Calculated properties

Compound  Space group  System  Functional  Result
Fe2O2(TeO3)  P2_1/c  single Fe ↔ Te site swap, charge: 0  r2SCAN+U  E_f (close antisite pair) 2.72 eV
InAlSb2  R3m  Si on Al's site  r2SCAN+rVV10 with HSE06 band edges  emission linewidth at 300 K for hole capture by the 0 charge state 0.21 eV